Relaxed structures from a DFT study of the reaction Br* + H* → HBr(g) (recombinative desorption) at the two atoms of the upper terrace's last dimer (Si-Br and Si-H) on otherwise clean Si(001)-2×1 with rebonded SB steps

They can include metastable forms and reference structures, such as a clean host or a free molecule. Learned potentials proposed many of the starting structures, and made any amorphous part.

A slab (BrH65Si204), relaxed in r2SCAN+rVV10 with the first 128 atoms held:
270
Lattice="15.3748 0 0 0 30.7495 0 0 0 22.5" pbc="T T F"
H 1.922 0.789 6
H 5.766 0.789 6
H 9.609 0.789 6
H 13.453 0.789 6
H 1.922 3.055 6
H 5.766 3.055 6
H 9.609 3.055 6
H 13.453 3.055 6
H 1.922 4.633 6
H 5.766 4.633 6
H 9.609 4.633 6
H 13.453 4.633 6
H 1.922 6.899 6
H 5.766 6.899 6
H 9.609 6.899 6
H 13.453 6.899 6
H 1.922 8.476 6
H 5.766 8.476 6
H 9.609 8.476 6
H 13.453 8.476 6
H 1.922 10.742 6
H 5.766 10.742 6
H 9.609 10.742 6
H 13.453 10.742 6
H 1.922 12.32 6
H 5.766 12.32 6
H 9.609 12.32 6
H 13.453 12.32 6
H 1.922 14.586 6
H 5.766 14.586 6
H 9.609 14.586 6
H 13.453 14.586 6
H 1.922 16.164 6
H 5.766 16.164 6
H 9.609 16.164 6
H 13.453 16.164 6
H 1.922 18.43 6
H 5.766 18.43 6
H 9.609 18.43 6
H 13.453 18.43 6
H 1.922 20.007 6
H 5.766 20.007 6
H 9.609 20.007 6
H 13.453 20.007 6
H 1.922 22.273 6
H 5.766 22.273 6
H 9.609 22.273 6
H 13.453 22.273 6
H 1.922 23.851 6
H 5.766 23.851 6
H 9.609 23.851 6
H 13.453 23.851 6
H 1.922 26.117 6
H 5.766 26.117 6
H 9.609 26.117 6
H 13.453 26.117 6
H 1.922 27.695 6
H 5.766 27.695 6
H 9.609 27.695 6
H 13.453 27.695 6
H 1.922 29.961 6
H 5.766 29.961 6
H 9.609 29.961 6
H 13.453 29.961 6
Si 1.922 1.922 6.968
Si 5.766 1.922 6.968
Si 9.609 1.922 6.968
Si 13.453 1.922 6.968
Si 1.922 5.766 6.968
Si 5.766 5.766 6.968
Si 9.609 5.766 6.968
Si 13.453 5.766 6.968
Si 1.922 9.609 6.968
Si 5.766 9.609 6.968
Si 9.609 9.609 6.968
Si 13.453 9.609 6.968
Si 1.922 13.453 6.968
Si 5.766 13.453 6.968
Si 9.609 13.453 6.968
Si 13.453 13.453 6.968
Si 1.922 17.297 6.968
Si 5.766 17.297 6.968
Si 9.609 17.297 6.968
Si 13.453 17.297 6.968
Si 1.922 21.14 6.968
Si 5.766 21.14 6.968
Si 9.609 21.14 6.968
Si 13.453 21.14 6.968
Si 1.922 24.984 6.968
Si 5.766 24.984 6.968
Si 9.609 24.984 6.968
Si 13.453 24.984 6.968
Si 1.922 28.828 6.968
Si 5.766 28.828 6.968
Si 9.609 28.828 6.968
Si 13.453 28.828 6.968
Si 0 1.922 8.327
Si 3.844 1.922 8.327
Si 7.687 1.922 8.327
Si 11.531 1.922 8.327
Si 0 5.766 8.327
Si 3.844 5.766 8.327
Si 7.687 5.766 8.327
Si 11.531 5.766 8.327
Si 0 9.609 8.327
Si 3.844 9.609 8.327
Si 7.687 9.609 8.327
Si 11.531 9.609 8.327
Si 0 13.453 8.327
Si 3.844 13.453 8.327
Si 7.687 13.453 8.327
Si 11.531 13.453 8.327
Si 0 17.297 8.327
Si 3.844 17.297 8.327
Si 7.687 17.297 8.327
Si 11.531 17.297 8.327
Si 0 21.14 8.327
Si 3.844 21.14 8.327
Si 7.687 21.14 8.327
Si 11.531 21.14 8.327
Si 0 24.984 8.327
Si 3.844 24.984 8.327
Si 7.687 24.984 8.327
Si 11.531 24.984 8.327
Si 0 28.828 8.327
Si 3.844 28.828 8.327
Si 7.687 28.828 8.327
Si 11.531 28.828 8.327
Si -0.001 3.834 9.616
Si 7.687 3.834 9.616
Si 3.842 3.854 9.615
Si 11.53 3.854 9.615
Si 3.879 11.514 9.617
Si 7.68 11.526 9.612
Si 11.561 11.516 9.631
Si 15.372 11.53 9.619
Si 0.012 26.907 9.618
Si 3.89 26.923 9.619
Si 7.7 26.907 9.618
Si 11.577 26.923 9.619
Si 3.854 15.377 9.672
Si 7.657 15.375 9.668
Si 11.558 15.379 9.661
Si 15.348 15.376 9.669
Si 3.871 19.219 9.714
Si 7.658 19.216 9.714
Si 11.562 19.217 9.718
Si 15.341 19.217 9.712
Si 3.853 23.06 9.675
Si 7.653 23.062 9.672
Si 11.538 23.06 9.674
Si 15.34 23.063 9.671
Si 3.839 7.709 9.782
Si 7.688 7.705 9.797
Si 11.533 7.708 9.781
Si 15.37 7.706 9.799
Si 3.84 30.736 9.793
Si 7.685 30.724 9.784
Si 11.528 30.736 9.793
Si 15.372 30.724 9.783
Si 1.921 3.844 10.939
Si 5.764 3.843 10.938
Si 9.609 3.843 10.939
Si 13.451 3.845 10.939
Si 1.943 11.492 10.882
Si 9.605 11.481 10.89
Si 9.613 15.36 10.937
Si 1.954 26.946 10.886
Si 9.641 26.941 10.889
Si 5.79 11.571 10.969
Si 13.478 11.571 10.982
Si 1.91 15.358 10.964
Si 1.916 19.218 11.012
Si 9.607 19.202 11.019
Si 1.905 23.08 10.964
Si 9.592 23.07 10.966
Si 5.803 26.866 10.971
Si 13.489 26.866 10.971
Si 5.751 15.411 11.073
Si 13.447 15.414 11.074
Si 5.749 23.025 11.082
Si 13.435 23.024 11.08
Si 1.922 7.737 11.23
Si 5.757 7.746 11.226
Si 9.618 7.733 11.226
Si 13.442 7.759 11.238
Si 5.765 19.221 11.18
Si 13.454 19.212 11.191
Si 1.911 30.702 11.228
Si 5.768 30.688 11.226
Si 9.599 30.7 11.228
Si 13.455 30.687 11.226
Si 1.924 13.387 12.2
Si 9.631 13.393 12.158
Si 1.925 25.05 12.203
Si 9.617 25.042 12.203
Si 9.611 17.244 12.309
Si 1.903 17.267 12.316
Si 1.901 21.17 12.313
Si 9.591 21.159 12.319
Si 5.73 13.458 12.352
Si 13.407 13.463 12.352
Si 5.733 24.984 12.358
Si 13.422 24.983 12.357
Si 1.812 2.01 12.457
Si 5.865 2.003 12.454
Si 9.501 2.009 12.457
Si 13.554 2.003 12.454
Si 2.028 5.679 12.457
Si 5.655 5.684 12.456
Si 9.718 5.677 12.458
Si 13.343 5.687 12.456
Si 2.006 9.798 12.533
Si 9.73 9.785 12.54
Si 5.766 17.258 12.549
Si 1.998 28.644 12.537
Si 9.688 28.642 12.541
Si 5.655 9.808 12.551
Si 13.337 9.821 12.578
Si 13.455 17.247 12.57
Si 5.774 21.178 12.562
Si 13.464 21.178 12.559
Si 5.662 28.626 12.553
Si 13.349 28.626 12.554
Si 3.841 2.902 13.192
Si 11.529 2.901 13.192
Si 7.685 4.789 13.187
Si 15.371 4.79 13.188
Si 7.707 10.667 13.301
Si 15.367 10.704 13.345
Si 7.682 27.733 13.349
Si 15.368 27.733 13.349
Si 7.738 13.134 13.525
Si 3.799 12.938 13.612
Si 11.45 13.047 13.596
Si 0.028 13.162 13.56
Si 0.036 25.278 13.572
Si 7.725 25.272 13.568
Si 3.801 25.506 13.614
Si 11.488 25.49 13.616
Si 0.105 17.097 13.837
Si 3.743 17.126 13.804
Si 7.797 17.143 13.801
Si 11.425 17.069 13.82
Si 0.106 21.337 13.837
Si 3.741 21.313 13.8
Si 7.794 21.327 13.841
Si 11.432 21.28 13.799
Si 7.682 2.561 13.899
Si 15.369 2.561 13.9
Si 3.843 5.131 13.907
Si 11.532 5.129 13.908
Si 3.814 10.45 13.987
Si 11.503 10.519 14.007
Si 3.813 27.996 13.983
Si 11.502 27.989 13.987
Si 2.875 14.947 14.416
Si 2.871 23.494 14.405
Si 10.573 23.469 14.412
Si 2.911 19.219 14.551
Si 10.63 19.178 14.579
Si 0.689 19.217 14.798
Si 8.409 19.218 14.819
Si 8.402 15.021 14.898
Si 10.826 14.971 14.916
Si 0.651 15.017 15.017
Si 0.649 23.417 15.026
Si 8.348 23.407 15.005
H 11.27 15.014 16.339
Br 7.598 15.031 16.997

A slab (BrH65Si204), relaxed in r2SCAN+rVV10 with the first 128 atoms held:
270
Lattice="15.3748 0 0 0 30.7495 0 0 0 22.5" pbc="T T F"
H 1.922 0.789 6
H 5.766 0.789 6
H 9.609 0.789 6
H 13.453 0.789 6
H 1.922 3.055 6
H 5.766 3.055 6
H 9.609 3.055 6
H 13.453 3.055 6
H 1.922 4.633 6
H 5.766 4.633 6
H 9.609 4.633 6
H 13.453 4.633 6
H 1.922 6.899 6
H 5.766 6.899 6
H 9.609 6.899 6
H 13.453 6.899 6
H 1.922 8.476 6
H 5.766 8.476 6
H 9.609 8.476 6
H 13.453 8.476 6
H 1.922 10.742 6
H 5.766 10.742 6
H 9.609 10.742 6
H 13.453 10.742 6
H 1.922 12.32 6
H 5.766 12.32 6
H 9.609 12.32 6
H 13.453 12.32 6
H 1.922 14.586 6
H 5.766 14.586 6
H 9.609 14.586 6
H 13.453 14.586 6
H 1.922 16.164 6
H 5.766 16.164 6
H 9.609 16.164 6
H 13.453 16.164 6
H 1.922 18.43 6
H 5.766 18.43 6
H 9.609 18.43 6
H 13.453 18.43 6
H 1.922 20.007 6
H 5.766 20.007 6
H 9.609 20.007 6
H 13.453 20.007 6
H 1.922 22.273 6
H 5.766 22.273 6
H 9.609 22.273 6
H 13.453 22.273 6
H 1.922 23.851 6
H 5.766 23.851 6
H 9.609 23.851 6
H 13.453 23.851 6
H 1.922 26.117 6
H 5.766 26.117 6
H 9.609 26.117 6
H 13.453 26.117 6
H 1.922 27.695 6
H 5.766 27.695 6
H 9.609 27.695 6
H 13.453 27.695 6
H 1.922 29.961 6
H 5.766 29.961 6
H 9.609 29.961 6
H 13.453 29.961 6
Si 1.922 1.922 6.968
Si 5.766 1.922 6.968
Si 9.609 1.922 6.968
Si 13.453 1.922 6.968
Si 1.922 5.766 6.968
Si 5.766 5.766 6.968
Si 9.609 5.766 6.968
Si 13.453 5.766 6.968
Si 1.922 9.609 6.968
Si 5.766 9.609 6.968
Si 9.609 9.609 6.968
Si 13.453 9.609 6.968
Si 1.922 13.453 6.968
Si 5.766 13.453 6.968
Si 9.609 13.453 6.968
Si 13.453 13.453 6.968
Si 1.922 17.297 6.968
Si 5.766 17.297 6.968
Si 9.609 17.297 6.968
Si 13.453 17.297 6.968
Si 1.922 21.14 6.968
Si 5.766 21.14 6.968
Si 9.609 21.14 6.968
Si 13.453 21.14 6.968
Si 1.922 24.984 6.968
Si 5.766 24.984 6.968
Si 9.609 24.984 6.968
Si 13.453 24.984 6.968
Si 1.922 28.828 6.968
Si 5.766 28.828 6.968
Si 9.609 28.828 6.968
Si 13.453 28.828 6.968
Si 0 1.922 8.327
Si 3.844 1.922 8.327
Si 7.687 1.922 8.327
Si 11.531 1.922 8.327
Si 0 5.766 8.327
Si 3.844 5.766 8.327
Si 7.687 5.766 8.327
Si 11.531 5.766 8.327
Si 0 9.609 8.327
Si 3.844 9.609 8.327
Si 7.687 9.609 8.327
Si 11.531 9.609 8.327
Si 0 13.453 8.327
Si 3.844 13.453 8.327
Si 7.687 13.453 8.327
Si 11.531 13.453 8.327
Si 0 17.297 8.327
Si 3.844 17.297 8.327
Si 7.687 17.297 8.327
Si 11.531 17.297 8.327
Si 0 21.14 8.327
Si 3.844 21.14 8.327
Si 7.687 21.14 8.327
Si 11.531 21.14 8.327
Si 0 24.984 8.327
Si 3.844 24.984 8.327
Si 7.687 24.984 8.327
Si 11.531 24.984 8.327
Si 0 28.828 8.327
Si 3.844 28.828 8.327
Si 7.687 28.828 8.327
Si 11.531 28.828 8.327
Si 3.845 3.834 9.616
Si 11.532 3.834 9.616
Si 0.002 3.854 9.615
Si 7.689 3.854 9.615
Si 3.843 11.53 9.618
Si 7.654 11.516 9.629
Si 11.535 11.527 9.613
Si 15.336 11.514 9.618
Si 3.831 26.908 9.617
Si 7.64 26.922 9.619
Si 11.518 26.907 9.619
Si 15.327 26.923 9.619
Si 3.873 15.376 9.668
Si 7.665 15.379 9.664
Si 11.566 15.375 9.667
Si 15.367 15.377 9.672
Si 3.875 19.217 9.711
Si 7.656 19.216 9.719
Si 11.559 19.217 9.713
Si 15.345 19.219 9.716
Si 3.88 23.062 9.671
Si 7.681 23.06 9.675
Si 11.568 23.063 9.671
Si 15.368 23.06 9.675
Si 0.004 7.709 9.782
Si 3.848 7.706 9.799
Si 7.686 7.708 9.781
Si 11.531 7.705 9.797
Si 0.004 30.736 9.793
Si 3.846 30.724 9.783
Si 7.691 30.736 9.793
Si 11.534 30.724 9.783
Si 1.923 3.844 10.939
Si 5.767 3.845 10.939
Si 9.61 3.843 10.939
Si 13.455 3.843 10.938
Si 1.898 11.492 10.883
Si 9.607 11.481 10.889
Si 9.614 15.36 10.938
Si 1.889 26.946 10.886
Si 9.576 26.94 10.889
Si 5.737 11.57 10.98
Si 13.425 11.57 10.971
Si 1.937 15.357 10.964
Si 1.926 19.217 11.012
Si 9.612 19.202 11.018
Si 1.94 23.08 10.965
Si 9.629 23.071 10.966
Si 5.728 26.866 10.97
Si 13.415 26.867 10.973
Si 5.774 15.414 11.074
Si 13.47 15.41 11.073
Si 5.785 23.024 11.08
Si 13.472 23.027 11.081
Si 1.921 7.737 11.23
Si 9.602 7.733 11.226
Si 13.461 7.747 11.227
Si 5.776 7.758 11.237
Si 5.761 19.213 11.188
Si 13.449 19.22 11.184
Si 1.933 30.702 11.228
Si 5.763 30.687 11.226
Si 9.62 30.701 11.227
Si 13.451 30.688 11.227
Si 1.921 13.386 12.201
Si 9.593 13.392 12.158
Si 9.6 25.042 12.206
Si 1.919 25.05 12.203
Si 9.617 17.245 12.31
Si 1.943 17.265 12.315
Si 1.943 21.17 12.312
Si 9.629 21.158 12.317
Si 5.807 13.462 12.351
Si 13.485 13.457 12.354
Si 5.794 24.983 12.355
Si 13.486 24.984 12.361
Si 2.032 2.01 12.457
Si 5.665 2.003 12.453
Si 9.718 2.009 12.457
Si 13.353 2.003 12.454
Si 1.815 5.679 12.457
Si 5.875 5.687 12.456
Si 9.501 5.677 12.458
Si 13.563 5.683 12.456
Si 1.838 9.798 12.535
Si 9.493 9.785 12.54
Si 1.845 28.644 12.537
Si 9.528 28.642 12.54
Si 5.882 9.821 12.575
Si 13.562 9.808 12.554
Si 5.76 17.25 12.566
Si 13.452 17.254 12.552
Si 5.754 21.177 12.558
Si 13.447 21.183 12.562
Si 5.87 28.625 12.553
Si 13.557 28.627 12.554
Si 0.003 2.902 13.192
Si 7.69 2.9 13.192
Si 3.848 4.79 13.188
Si 11.534 4.788 13.187
Si 3.852 10.703 13.346
Si 11.513 10.673 13.307
Si 3.85 27.731 13.347
Si 11.536 27.736 13.347
Si 11.478 13.143 13.535
Si 0.043 12.94 13.611
Si 7.766 13.036 13.585
Si 3.815 13.161 13.564
Si 3.807 25.277 13.573
Si 11.491 25.278 13.569
Si 0.044 25.504 13.616
Si 7.726 25.49 13.616
Si 0.104 17.132 13.802
Si 3.74 17.094 13.84
Si 7.796 17.092 13.803
Si 11.427 17.108 13.814
Si 0.106 21.31 13.799
Si 3.738 21.342 13.837
Si 7.788 21.269 13.794
Si 11.427 21.356 13.838
Si 3.85 2.561 13.901
Si 11.537 2.56 13.9
Si 0.001 5.13 13.907
Si 7.687 5.128 13.907
Si 0.03 10.451 13.989
Si 7.716 10.513 14.005
Si 0.032 27.995 13.985
Si 7.715 27.989 13.99
Si 0.97 14.951 14.412
Si 0.98 23.493 14.405
Si 8.63 23.465 14.417
Si 0.922 19.221 14.572
Si 8.538 19.183 14.66
Si 10.765 19.222 14.703
Si 3.147 19.218 14.776
Si 8.388 14.974 14.88
Si 10.812 15.008 14.929
Si 3.193 15.016 15.019
Si 3.201 23.419 15.034
Si 10.857 23.421 15.013
H 11.287 15.002 16.342
Br 7.614 15.03 16.993

A slab (BrH65Si204), relaxed in r2SCAN+rVV10 with the first 128 atoms held:
270
Lattice="15.3748 0 0 0 30.7495 0 0 0 25" pbc="T T F"
H 1.922 0.789 6
H 5.766 0.789 6
H 9.609 0.789 6
H 13.453 0.789 6
H 1.922 3.055 6
H 5.766 3.055 6
H 9.609 3.055 6
H 13.453 3.055 6
H 1.922 4.633 6
H 5.766 4.633 6
H 9.609 4.633 6
H 13.453 4.633 6
H 1.922 6.899 6
H 5.766 6.899 6
H 9.609 6.899 6
H 13.453 6.899 6
H 1.922 8.476 6
H 5.766 8.476 6
H 9.609 8.476 6
H 13.453 8.476 6
H 1.922 10.742 6
H 5.766 10.742 6
H 9.609 10.742 6
H 13.453 10.742 6
H 1.922 12.32 6
H 5.766 12.32 6
H 9.609 12.32 6
H 13.453 12.32 6
H 1.922 14.586 6
H 5.766 14.586 6
H 9.609 14.586 6
H 13.453 14.586 6
H 1.922 16.164 6
H 5.766 16.164 6
H 9.609 16.164 6
H 13.453 16.164 6
H 1.922 18.43 6
H 5.766 18.43 6
H 9.609 18.43 6
H 13.453 18.43 6
H 1.922 20.007 6
H 5.766 20.007 6
H 9.609 20.007 6
H 13.453 20.007 6
H 1.922 22.273 6
H 5.766 22.273 6
H 9.609 22.273 6
H 13.453 22.273 6
H 1.922 23.851 6
H 5.766 23.851 6
H 9.609 23.851 6
H 13.453 23.851 6
H 1.922 26.117 6
H 5.766 26.117 6
H 9.609 26.117 6
H 13.453 26.117 6
H 1.922 27.695 6
H 5.766 27.695 6
H 9.609 27.695 6
H 13.453 27.695 6
H 1.922 29.961 6
H 5.766 29.961 6
H 9.609 29.961 6
H 13.453 29.961 6
Si 1.922 1.922 6.968
Si 5.766 1.922 6.968
Si 9.609 1.922 6.968
Si 13.453 1.922 6.968
Si 1.922 5.766 6.968
Si 5.766 5.766 6.968
Si 9.609 5.766 6.968
Si 13.453 5.766 6.968
Si 1.922 9.609 6.968
Si 5.766 9.609 6.968
Si 9.609 9.609 6.968
Si 13.453 9.609 6.968
Si 1.922 13.453 6.968
Si 5.766 13.453 6.968
Si 9.609 13.453 6.968
Si 13.453 13.453 6.968
Si 1.922 17.297 6.968
Si 5.766 17.297 6.968
Si 9.609 17.297 6.968
Si 13.453 17.297 6.968
Si 1.922 21.14 6.968
Si 5.766 21.14 6.968
Si 9.609 21.14 6.968
Si 13.453 21.14 6.968
Si 1.922 24.984 6.968
Si 5.766 24.984 6.968
Si 9.609 24.984 6.968
Si 13.453 24.984 6.968
Si 1.922 28.828 6.968
Si 5.766 28.828 6.968
Si 9.609 28.828 6.968
Si 13.453 28.828 6.968
Si 0 1.922 8.327
Si 3.844 1.922 8.327
Si 7.687 1.922 8.327
Si 11.531 1.922 8.327
Si 0 5.766 8.327
Si 3.844 5.766 8.327
Si 7.687 5.766 8.327
Si 11.531 5.766 8.327
Si 0 9.609 8.327
Si 3.844 9.609 8.327
Si 7.687 9.609 8.327
Si 11.531 9.609 8.327
Si 0 13.453 8.327
Si 3.844 13.453 8.327
Si 7.687 13.453 8.327
Si 11.531 13.453 8.327
Si 0 17.297 8.327
Si 3.844 17.297 8.327
Si 7.687 17.297 8.327
Si 11.531 17.297 8.327
Si 0 21.14 8.327
Si 3.844 21.14 8.327
Si 7.687 21.14 8.327
Si 11.531 21.14 8.327
Si 0 24.984 8.327
Si 3.844 24.984 8.327
Si 7.687 24.984 8.327
Si 11.531 24.984 8.327
Si 0 28.828 8.327
Si 3.844 28.828 8.327
Si 7.687 28.828 8.327
Si 11.531 28.828 8.327
Si 7.686 3.834 9.616
Si 15.373 3.834 9.616
Si 3.842 3.854 9.615
Si 11.53 3.853 9.615
Si 3.878 11.514 9.617
Si 7.679 11.526 9.612
Si 11.56 11.516 9.63
Si 15.371 11.53 9.619
Si 0.012 26.907 9.618
Si 3.89 26.923 9.619
Si 7.7 26.907 9.618
Si 11.577 26.923 9.619
Si 3.854 15.377 9.672
Si 7.657 15.375 9.668
Si 11.559 15.379 9.661
Si 15.348 15.376 9.668
Si 3.871 19.219 9.714
Si 7.658 19.216 9.714
Si 11.561 19.217 9.718
Si 15.341 19.216 9.713
Si 3.853 23.06 9.675
Si 7.653 23.063 9.672
Si 11.539 23.059 9.674
Si 15.34 23.062 9.672
Si 3.839 7.709 9.782
Si 7.688 7.705 9.797
Si 11.533 7.708 9.781
Si 15.369 7.706 9.799
Si 3.84 30.737 9.793
Si 7.685 30.724 9.783
Si 11.528 30.736 9.793
Si 15.373 30.724 9.783
Si 1.92 3.844 10.938
Si 5.763 3.844 10.94
Si 9.608 3.844 10.937
Si 13.451 3.846 10.94
Si 1.942 11.492 10.882
Si 9.604 11.48 10.891
Si 9.613 15.36 10.936
Si 1.954 26.945 10.886
Si 9.641 26.941 10.888
Si 5.789 11.571 10.968
Si 13.477 11.57 10.982
Si 1.911 15.358 10.964
Si 1.916 19.218 11.012
Si 9.606 19.202 11.019
Si 1.906 23.08 10.964
Si 9.592 23.07 10.966
Si 5.804 26.866 10.971
Si 13.489 26.867 10.972
Si 5.751 15.411 11.073
Si 13.448 15.413 11.074
Si 5.749 23.025 11.081
Si 13.435 23.024 11.08
Si 1.922 7.738 11.23
Si 5.757 7.747 11.226
Si 9.618 7.733 11.226
Si 13.442 7.759 11.238
Si 5.764 19.22 11.18
Si 13.454 19.211 11.191
Si 1.911 30.703 11.228
Si 5.768 30.688 11.227
Si 9.599 30.702 11.228
Si 13.455 30.687 11.226
Si 1.923 13.387 12.2
Si 9.632 13.393 12.158
Si 1.925 25.05 12.203
Si 9.617 25.042 12.203
Si 9.611 17.243 12.309
Si 1.904 17.266 12.317
Si 1.902 21.17 12.313
Si 9.59 21.159 12.319
Si 5.73 13.458 12.352
Si 13.407 13.462 12.352
Si 5.733 24.983 12.358
Si 13.422 24.983 12.357
Si 1.814 2.011 12.456
Si 5.867 2.003 12.456
Si 9.501 2.011 12.455
Si 13.555 2.003 12.454
Si 2.027 5.679 12.457
Si 5.654 5.684 12.458
Si 9.717 5.676 12.457
Si 13.342 5.687 12.457
Si 2.006 9.799 12.534
Si 9.733 9.784 12.542
Si 5.765 17.257 12.549
Si 1.998 28.644 12.536
Si 9.687 28.643 12.539
Si 5.657 9.809 12.55
Si 13.338 9.822 12.578
Si 13.455 17.247 12.569
Si 5.773 21.178 12.562
Si 13.463 21.177 12.559
Si 5.662 28.627 12.552
Si 13.35 28.626 12.554
Si 3.842 2.902 13.193
Si 11.531 2.902 13.191
Si 7.684 4.792 13.189
Si 15.37 4.791 13.19
Si 7.709 10.667 13.301
Si 15.368 10.702 13.349
Si 7.682 27.732 13.348
Si 15.369 27.733 13.35
Si 7.738 13.133 13.525
Si 3.799 12.937 13.611
Si 11.45 13.047 13.595
Si 0.028 13.161 13.561
Si 0.036 25.279 13.572
Si 7.726 25.271 13.568
Si 3.801 25.505 13.614
Si 11.488 25.49 13.616
Si 0.105 17.098 13.837
Si 3.744 17.124 13.806
Si 7.796 17.141 13.8
Si 11.426 17.068 13.82
Si 0.106 21.334 13.837
Si 3.742 21.313 13.8
Si 7.793 21.327 13.84
Si 11.432 21.28 13.8
Si 7.684 2.564 13.9
Si 15.37 2.561 13.9
Si 3.841 5.131 13.908
Si 11.531 5.128 13.908
Si 3.815 10.449 13.987
Si 11.505 10.518 14.009
Si 3.813 27.995 13.983
Si 11.501 27.988 13.985
Si 2.874 14.945 14.414
Si 2.872 23.493 14.406
Si 10.572 23.469 14.412
Si 2.91 19.218 14.547
Si 10.628 19.177 14.576
Si 0.688 19.216 14.804
Si 8.407 19.217 14.819
Si 8.403 15.02 14.898
Si 10.827 14.971 14.916
Si 0.651 15.017 15.016
Si 0.65 23.416 15.022
Si 8.347 23.406 15.006
H 11.271 15.013 16.339
Br 7.598 15.03 16.997
